{"formula": "CuHgInTe3", "sg": "P222_1", "case": "temperature: 300", "xc": "GGA-PBEsol", "share of the heat-carrying phonons' scattering that is by four-phonon collisions at 300 K by the Boltzmann equation in PBEsol [%]": 30.3, "free path beyond which half of the heat is carried at 300 K by the Boltzmann equation in PBEsol [nm]": 61.6}
{"formula": "NaGa3N3H", "sg": "R3m", "xc": "r2SCAN meta-GGA", "lattice thermal conductivity in its best direction at 300 K by the Boltzmann equation in r2SCAN [W/(m K)]": 47.33}
{"formula": "alpha-BiB3O6", "sg": "C2", "case": "temperature: 300", "xc": "r2SCAN meta-GGA", "lattice thermal conductivity along c at 300 K by the Boltzmann equation in r2SCAN [W/(m K)]": 3.30}
{"formula": "MoGaSi", "sg": "Fdd2", "xc": "r2SCAN meta-GGA", "shear modulus [GPa]": 118, "Young's modulus [GPa]": 293}
{"formula": "Ti2CO", "sg": "R-3m", "case": "spin-orbit: if heavy", "xc": "isotropic Eliashberg theory in r²SCAN", "superconducting temperature by isotropic Eliashberg theory in r2SCAN, with any correction for spin-orbit coupling [K]": 1.3}
{"formula": "Na2YO2", "sg": "P-3m1", "xc": "r²SCAN+rVV10", "density [g/cm³]": 3.16, "energy above competing phases [meV/atom]": 45, "cohesive energy [eV/atom]": 4.89, "states at Fermi level [per eV per atom]": 0.09}
{"formula": "NbSe2 (niobium diselenide)", "sg": "P6_3/mmc", "measured": "bulk modulus = 41 GPa", "xc": "GGA-PBEsol", "bulk modulus [GPa]": 44}
{"formula": "Rb2GaAlSn4", "sg": "Cc", "case": "temperature: 600, bands: hse06, carriers: holes, doping: 19", "xc": "r²SCAN's bands fitted to HSE06's (with spin-orbit coupling)", "band gap of the bands used, in HSE06 with spin-orbit coupling [eV]": 0.56}
{"formula": "Y3AgCuAuTe6", "sg": "P3", "case": "temperature: 900, bands: hse06, carriers: holes, doping: 19", "xc": "phonons at Γ and the response to a field (r²SCAN)", "static permittivity, as AMSET was given it": 19.0, "polar phonon's effective energy [meV]": 16}
{"formula": "AgFeGe2O6", "sg": "C2/c", "xc": "r²SCAN+U", "volume [Å³ per atom]": 12.1}
{"formula": "PtAu2Al6", "sg": "I4/mmm", "xc": "r2SCAN meta-GGA", "net moment [μB per atom]": 0.00}
{"formula": "Al3SiCN3 (0001)", "sg": "P3m1", "xc": "r2SCAN meta-GGA", "remark": "may be polar", "surface energy [J/m²]": 3.49}